Computed values

## CdS2Se2Zn3(010) slab (Cm), d_slab = 4.0 Å
r2SCAN+D4 results
electron affinity: 3.28 eV

## AlLaMgNi(110) slab (Cmc2_1), d_slab = 4.0 Å
HISS+SOC results
electron work function: 3.36 eV

## Sc2In3GaN6 (C2/m)
DFT-PBEsol results
remark: doubtful
average electron effective mass: 0.22 m0

## Zn2SiO4 (I-42d), Ti substituting for Si, 1 in 4
DFT-r2SCAN results
lattice parameter a: 7.034 Å
c-axis lattice parameter: 6.565 Å
mean distance between the dopant and its 4 nearest neighbours: 1.820 Å
atomic volume change ΔΩ/Ω0: 2.537 %

## TiTa5W6 (Immm)
MACE-MPA-0 (machine-learned potential) results
bulk modulus: 261 GPa

## Sr2SiO4 (distrontium silicate) (Fddd)
GW (G0W0@r2SCAN) results
calculated E_gap: 6.12 eV

## CrPd6Pt (P4/mmm), neutral vacant palladium site (site 2 of 2), calculated in a cell of 32 atoms
DFT-HSE06 results
remark: doubtful
total magnetic moment per cell: 7.996 Bohr magnetons

## Mg2AuAg (Fm-3m), (110) surface, 4.6 Å film
r2SCAN+SOC results
remark: doubtful
DOS near EF (about ±0.2 eV): 0.500 states/eV per atom

## TaW (Fd-3m)
DFT-PBEsol results
DOS near EF (about ±0.2 eV): 0.701 states/eV per atom
average electron speed at the Fermi level: 6.905 10⁵ m/s

## Ba3WO6 (tribarium tungstate) (C2/m), (010) face, d_slab = 9.1 Å
DFT-PBEsol results
electron affinity: 2.81 eV

## Al5P2As2Sb (Cm), (010) surface, 6.0 Å film
DFT-HSE06 results
E_vac − E_VBM: 5.80 eV

## In2CrAlO6 (R3)
AM05 results
remark: doubtful: it includes the strain energy of another functional's geometry
heat of formation: -1.97 eV per atom

## AlNO2Zn2 (Cmc2_1), gallium incorporated on the zinc sublattice, on 1 of 12 sublattice sites
SevenNet-l3i5 (machine-learned potential) results
ΔE_sub: 0.51 eV

## NbRu6Ta2Ti3 (P4mm), neutral vacant ruthenium site (next to 2 Nb and 6 Ti), calculated in a cell of 24 atoms
AM05 results
DOS near EF (about ±0.4 eV): 0.798 states/eV per atom

## C11b PdTi2
BLYP results
remark: doubtful: it includes the strain energy of another functional's geometry
heat of formation: -0.43 eV per atom

## CaGa6Pt4 (P-6m2), silicon incorporated on the gallium sublattice (5-fold site), on 1 of 18 sublattice sites
DFT-r2SCAN results
lattice parameter a: 7.466 Å
c-axis lattice parameter: 3.859 Å
mean distance between the dopant and its 5 nearest neighbours: 2.488 Å
atomic volume change ΔΩ/Ω0: -0.558 %

## Al4PtRu3 (R-3m), neutral ruthenium on the aluminum site (8-fold site), calculated in a cell of 32 atoms
DFT-HSE06 results
DOS near EF (about ±0.4 eV): 0.315 states/eV per atom

## GeO6Pd2 (C2/m), sheet, 1-layer slab
rVV10 results
remark: doubtful
hole effective mass (harmonic mean over directions): 3.152 m0

## hexagonal zinc thioindate (P-3m1), arsenic incorporated on the sulfur sublattice (site 1 of 4), on 1 of 24 sublattice sites
DFT-r2SCAN results
remark: doubtful: the moment doesn't fit the electron count, so bands are partly filled on this k-mesh
total magnetic moment per cell: 0.843 Bohr magnetons
largest local magnetic moment (spin contribution): 0.150 Bohr magnetons

## Co3MoW2 (Pmm2), neutral vacant molybdenum site, 36-atom host supercell, chemical potentials taken from the elemental phases
PET-OMat-S (machine-learned potential) results
formation energy: 2.08 eV

## Co2CuAl2 (I4/mmm), neutral Co-on-Al antisite, 25-atom cell
PBEsol+DMFT results
maximum dynamically screened moment of a d shell in the paramagnetic state: 0.951 Bohr magnetons
maximum short-time (τ = 0) d-shell moment: 1.609 Bohr magnetons

## double perovskite La2NiO6Ru
DFT-r2SCAN results
largest local magnetic moment (spin contribution): 1.659 Bohr magnetons

## AuCNb2(11-20) slab (R3m), d_slab = 6.2 Å
DFT-HSE06 results
DOS near EF (about ±0.2 eV): 0.362 states/eV per atom

## PdPt2Zn3Zr3 (P31m), mercury incorporated on the zinc sublattice, on 1 of 9 sublattice sites
DFT (LDA) results
DOS near EF (about ±0.4 eV): 0.639 states/eV per atom

## Fe2NbTe3 (P2_1/m), sheet, 2-layer stack
r2SCAN+rVV10 results
DOS near EF (about ±0.2 eV): 0.294 states/eV per atom
spin polarisation in the vicinity of the Fermi level: -31.66 %
largest local magnetic moment (spin contribution): 2.849 Bohr magnetons

## ordered ZrBr1.5Cl1.5 (P-62m)
rVV10 results
DOS near EF (about ±0.4 eV): 0.676 states/eV per atom

## CuNiSc(110) slab (I4mm), d_slab = 6.8 Å
PBEsol+DMFT results
maximum dynamically screened moment of a d shell in the paramagnetic state: 0.080 Bohr magnetons
maximum short-time (τ = 0) d-shell moment: 0.994 Bohr magnetons
ratio of the quasiparticle effective mass to the band mass: 1.112

## AgNiO2 (silver nickel oxide), (001) film, approximately 7 Å thick, indexed in the ordered unit cell, with Au on the outermost Ag sites
DFT-HSE06 results
DOS near EF (about ±0.2 eV): 0.067 states/eV per atom
spin polarisation in the vicinity of the Fermi level: 36.52 %
largest local magnetic moment (spin contribution): 1.035 Bohr magnetons

## MoPd3(11-20) slab (R-3m), d_slab = 5.5 Å
DFT-r2SCAN results
DOS near EF (about ±0.2 eV): 0.898 states/eV per atom

## GeHf2O8Sn (Cmm2)
DFT-r2SCAN results
lattice parameter a: 6.656 Å
length of lattice vector b: 6.665 Å
c-axis lattice parameter: 6.282 Å

## Ag5MgSr, (100) film, about 7 Å thick, with lithium in place of the outermost silver
DFT-PBEsol results
electron work function: 2.88 eV

## Sb2Se2Te (R3m), Re substituting for Sb (next to 6 Se), 12.5% Re
r2SCAN+rVV10 results
total magnetic moment per cell: 2 Bohr magnetons
largest local magnetic moment (spin contribution): 1.239 Bohr magnetons